Compound & Symmetry & System & Method & Remark & Work function [eV] \\
\hline
Ni$_{2}$CuAl$_{4}$ & R3m, #160 & (11$\bar{2}$0) surface plane, 5.5 Å film & vdW-DF2 & - & 4.62 \\
HfZrRuRh & F$\bar{4}$3m, #216 & (110) surface plane, 6.9 Å film & optB88-vdW & - & 4.53 \\
Rb$_{2}$MnCu$_{2}$Te$_{4}$ & C2/m, #12 & (001) surface plane, 9.6 Å film & HSE06 hybrid DFT & doubtful: this k-mesh is coarse for a metal & 4.38 \\
HfMnIrRh & F-43m & (110) surface, 6.6 Å film & HISS & - & 4.32 \\
Pt$_{2}$CuIn$_{4}$ & R$\bar{3}$m, #166 & (11$\bar{2}$0) surface plane, 6.4 Å film & DFT (PBEsol) & - & 4.38 \\
SrPt$_{2}$In$_{2}$ & C2/m, #12 & (110) surface plane, 12.1 Å film & BEEF-vdW & - & 4.29 \\
CoNi$_{4}$Cu$_{5}$ & C2/m, #12 & (100) surface plane, 18.6 Å film & WC & - & 4.24 \\
Zr$_{3}$Sn & Cmcm, #63 & (001) surface plane, 7.7 Å film & r2SCAN+SOC & - & 4.01 \\
TiPdSi & Pnma, #62 & (110) surface plane, 9.7 Å film & r2SCAN meta-GGA & - & 4.08 \\
Ca$_{2}$Rh$_{2}$Sb & C2/c, #15 & (100) surface plane, 14.4 Å film & DFT (PBEsol) & - & 3.36 \\
YPSe$_{4}$ & - & Si substitutional on P (Si$_{P}$) in a sheet, 1 in 6 & r2SCAN meta-GGA & doubtful & 6.39 \\
Sc$_{4}$FeCo$_{3}$ & - & (100)-oriented slab, about 9 Å thick ({110} on the underlying cubic axes), with Ir for the outermost Co & HSE06 hybrid DFT & doubtful & 4.21 \\
Fe7Ni2 & - & (0001) film, about 7 Å thick ({111} on the underlying cubic axes), with Ru for the outermost Fe & DFT (PBEsol) & - & 4.31 \\
YZr$_{3}$C$_{2}$S$_{2}$ & P3m1, #156 & (11$\bar{2}$0) surface plane, 3.4 Å film & DFT (PBEsol) & - & 3.39 \\
Pb2SnSSe2 & P-3m1 & (11-20) surface, 6.3 Å film & SG4 & - & 3.86 \\
Nb$_{2}$TiSe$_{6}$ & - & As substitutional on Se (As$_{Se}$) (next to 1 Nb and 2 Ti) in a sheet, 1 in 18 & vdW-DF-C09 & - & 5.14 \\
ordered Zr$_{0.5}$Ti$_{1.5}$N & Amm2, #38 & (010) surface plane, 3.5 Å film & r2SCAN+SOC & - & 3.77 \\
CdSn$_{4}$Te$_{5}$ & I4/m, #87 & (100) surface plane, 14.8 Å film & DFT (PBEsol) & - & 4.26 \\
LaPd$_{5}$Ag$_{2}$ & I4/mmm, #139 & (100) surface plane, 10.4 Å film & DFT (PBEsol) & - & 4.27 \\
Nb$_{2}$Ru$_{3}$Al & P4/mmm, #123 & (110) surface plane, 6.6 Å film & MS0 & - & 4.61 \\
IrRh$_{3}$Cu$_{3}$ & P6$_{3}$/m, #176 & (0001) surface plane, 4.3 Å film & optB88-vdW & - & 5.25 \\
MnFe2Ni & I4/mmm & (100) surface, 5.2 Å film & HISS & doubtful & 4.09 \\
BaMgAg & P4/nmm, #129 & (100) surface plane, 11.7 Å film & HSE06 hybrid DFT & - & 2.76 \\
InSnTe & - & Ga substitutional on Sn (Ga$_{Sn}$) in a sheet, 1 in 8 & DFT (PBEsol) & doubtful & 4.87 \\
Hf2Ti2N3 & C2/m & (001) surface, 5.1 Å film & HSE06 hybrid DFT & - & 3.60 \\
YPt$_{4}$Ge & - & (001)-oriented slab, about 14 Å thick (on the ordered crystal's own axes), with Sc for the outermost Y & HSE06 hybrid DFT & - & 4.33 \\
La$_{3}$GeS$_{2}$ & Immm, #71 & (100) surface plane, 8.5 Å film & r2SCAN meta-GGA & - & 2.65 \\
Ca$_{2}$Au$_{3}$Zn$_{6}$ & P$\bar{6}$2m, #189 & (10$\bar{1}$0) surface plane, 19.8 Å film & vdW-DF3-opt1 & - & 3.94 \\
Lu$_{2}$Ni$_{2}$In & P4/mbm, #127 & (100) surface plane, 3.6 Å film & DFT (PBEsol) & - & 3.04 \\
YScSb & P4/nmm, #129 & (100) surface plane, 8.6 Å film & DFT (PBEsol) & - & 3.51 \\
HCoO2 & R-3m & (10-10) surface, 6.6 Å film & r2SCAN+rVV10 & - & 5.13 \\
LaRhPdIn$_{2}$ & P4/nmm, #129 & (100) surface plane, 4.5 Å film & DFT (PBEsol) & - & 3.54 \\